In7Mg2Ba3 in R-3m, rhombohedral | r2SCAN | real relative permittivity (n² − k²) at 633 nm: -10 | ε_2 at 633 nm: 20